DFT results

| Compound | Case | Method | r<sub>min</sub>(Re–Si), charge state q = 0 [Å] | Displacement of Re from the lattice site in charge state 0 [Å] |
|---|---|---|---|---|
| diamond cubic elemental silicon | Re<sub>Si</sub> center | DD-RSH-CAM | 2.35 | 0.10 |